First-principles data

[PBEsol] cubic Y2O3 (Ia-3), Ru migration by the interstitial mechanism, path: the lowest for long-range travel, charge +1 (remark: a change of spin could lower the barrier; the supercell may bias an open shell's anisotropy; not checked against measurements): lowest eigenvalue of the saddle-point elastic dipole tensor relative to the orientation-averaged ground state (positive for lattice expansion) = -5.6 eV, ΔP_2 (ΔP_1 ≤ ΔP_2 ≤ ΔP_3), principal values of the saddle-point elastic dipole minus the orientation-averaged ground-state dipole, positive = expansive = 7.2 eV, largest principal value of the saddle-point elastic dipole tensor relative to the orientationally averaged ground-state dipole tensor (positive for lattice expansion) = 9.5 eV
[PBEsol] zinc-blende gallium arsenide (No. 216), zinc interstitial migration, path: the lowest for long-range travel, charge 0 (remark: a rival form or path lies close; the same calculation in r2SCAN missed its lab check): lowest eigenvalue of the saddle-point elastic dipole tensor relative to the orientation-averaged ground state (positive for lattice expansion) = -1.5 eV, ΔP_2 (ΔP_1 ≤ ΔP_2 ≤ ΔP_3), principal values of the saddle-point elastic dipole minus the orientation-averaged ground-state dipole, positive = expansive = -1.1 eV, largest principal value of the saddle-point elastic dipole tensor relative to the orientationally averaged ground-state dipole tensor (positive for lattice expansion) = 3.3 eV
[PBEsol] theta-Al2O3 (C2/m), C migration by the interstitial mechanism, path: the lowest for long-range travel along one line, charge -2 (remark: not checked against measurements): lowest eigenvalue of the saddle-point elastic dipole tensor relative to the orientation-averaged ground state (positive for lattice expansion) = -12.5 eV, ΔP_2 (ΔP_1 ≤ ΔP_2 ≤ ΔP_3), principal values of the saddle-point elastic dipole minus the orientation-averaged ground-state dipole, positive = expansive = -2.8 eV, largest principal value of the saddle-point elastic dipole tensor relative to the orientationally averaged ground-state dipole tensor (positive for lattice expansion) = 3.4 eV
[r2SCAN] zinc-blende ZnS, cobalt interstitial migration, path: the lowest for long-range travel, charge +1 (remark: not checked against measurements): lowest eigenvalue of the saddle-point elastic dipole tensor relative to the orientation-averaged ground state (positive for lattice expansion) = 1.9 eV, ΔP_2 (ΔP_1 ≤ ΔP_2 ≤ ΔP_3), principal values of the saddle-point elastic dipole minus the orientation-averaged ground-state dipole, positive = expansive = 3.3 eV, largest principal value of the saddle-point elastic dipole tensor relative to the orientationally averaged ground-state dipole tensor (positive for lattice expansion) = 4.3 eV
[r2SCAN] alpha-titanium, helium interstitial migration, path: the lowest for long-range travel (remark: a rival form or path lies close; the same calculation in PBEsol missed its lab check): lowest eigenvalue of the saddle-point elastic dipole tensor relative to the orientation-averaged ground state (positive for lattice expansion) = -1.8 eV, ΔP_2 (ΔP_1 ≤ ΔP_2 ≤ ΔP_3), principal values of the saddle-point elastic dipole minus the orientation-averaged ground-state dipole, positive = expansive = -0.5 eV, largest principal value of the saddle-point elastic dipole tensor relative to the orientationally averaged ground-state dipole tensor (positive for lattice expansion) = 2.5 eV
[r2SCAN] alpha-quartz germanium dioxide (No. 152), bromine interstitial migration, path: the lowest for long-range travel along one line, charge +1 (remark: not checked against measurements): lowest eigenvalue of the saddle-point elastic dipole tensor relative to the orientation-averaged ground state (positive for lattice expansion) = -3.6 eV, ΔP_2 (ΔP_1 ≤ ΔP_2 ≤ ΔP_3), principal values of the saddle-point elastic dipole minus the orientation-averaged ground-state dipole, positive = expansive = 3.4 eV, largest principal value of the saddle-point elastic dipole tensor relative to the orientationally averaged ground-state dipole tensor (positive for lattice expansion) = 5.6 eV
[r2SCAN] hexagonal lanthanum oxide, zirconium interstitial migration, path: the lowest for long-range travel within one plane, charge +2 (remark: a rival form or path lies close; the supercell may bias an open shell's anisotropy; not checked against measurements): lowest eigenvalue of the saddle-point elastic dipole tensor relative to the orientation-averaged ground state (positive for lattice expansion) = 0.3 eV, ΔP_2 (ΔP_1 ≤ ΔP_2 ≤ ΔP_3), principal values of the saddle-point elastic dipole minus the orientation-averaged ground-state dipole, positive = expansive = 4.1 eV, largest principal value of the saddle-point elastic dipole tensor relative to the orientationally averaged ground-state dipole tensor (positive for lattice expansion) = 25.0 eV
[HSE06] zinc-blende indium phosphide (No. 216), potassium interstitial migration, path: the lowest for long-range travel, charge +1 (remark: the same calculation in r2SCAN missed its lab check): lowest eigenvalue of the saddle-point elastic dipole tensor relative to the orientation-averaged ground state (positive for lattice expansion) = -6.6 eV, ΔP_2 (ΔP_1 ≤ ΔP_2 ≤ ΔP_3), principal values of the saddle-point elastic dipole minus the orientation-averaged ground-state dipole, positive = expansive = 7.5 eV, largest principal value of the saddle-point elastic dipole tensor relative to the orientationally averaged ground-state dipole tensor (positive for lattice expansion) = 7.5 eV
[HSE06] anatase TiO2 (I41/amd), Pt migration by the interstitial mechanism, path: the lowest for long-range travel, charge +2 (remark: not checked against measurements): lowest eigenvalue of the saddle-point elastic dipole tensor relative to the orientation-averaged ground state (positive for lattice expansion) = -2.5 eV, ΔP_2 (ΔP_1 ≤ ΔP_2 ≤ ΔP_3), principal values of the saddle-point elastic dipole minus the orientation-averaged ground-state dipole, positive = expansive = 4.6 eV, largest principal value of the saddle-point elastic dipole tensor relative to the orientationally averaged ground-state dipole tensor (positive for lattice expansion) = 11.5 eV
[r2SCAN] face-centered cubic gold, gold-vacancy-assisted migration of gold-site tin, path: the lowest for long-range travel (remark: a rival form or path lies close; the same calculation in PBEsol missed its lab check): lowest eigenvalue of the saddle-point elastic dipole tensor relative to the orientation-averaged ground state (positive for lattice expansion) = 1.0 eV, ΔP_2 (ΔP_1 ≤ ΔP_2 ≤ ΔP_3), principal values of the saddle-point elastic dipole minus the orientation-averaged ground-state dipole, positive = expansive = 2.0 eV, largest principal value of the saddle-point elastic dipole tensor relative to the orientationally averaged ground-state dipole tensor (positive for lattice expansion) = 5.4 eV
[r2SCAN] wurtzite beryllium oxide (No. 186), lithium interstitial migration, path: the lowest for long-range travel within one plane, charge +1 (remark: not checked against measurements): lowest eigenvalue of the saddle-point elastic dipole tensor relative to the orientation-averaged ground state (positive for lattice expansion) = 0.3 eV, ΔP_2 (ΔP_1 ≤ ΔP_2 ≤ ΔP_3), principal values of the saddle-point elastic dipole minus the orientation-averaged ground-state dipole, positive = expansive = 0.3 eV, largest principal value of the saddle-point elastic dipole tensor relative to the orientationally averaged ground-state dipole tensor (positive for lattice expansion) = 15.2 eV
[HSE06] wurtzite zinc oxide, palladium interstitial migration, path: the lowest for long-range travel within one plane, charge +1 (remark: a rival form or path lies close; the supercell may bias an open shell's anisotropy; not checked against measurements): lowest eigenvalue of the saddle-point elastic dipole tensor relative to the orientation-averaged ground state (positive for lattice expansion) = -3.3 eV, ΔP_2 (ΔP_1 ≤ ΔP_2 ≤ ΔP_3), principal values of the saddle-point elastic dipole minus the orientation-averaged ground-state dipole, positive = expansive = -1.3 eV, largest principal value of the saddle-point elastic dipole tensor relative to the orientationally averaged ground-state dipole tensor (positive for lattice expansion) = 5.8 eV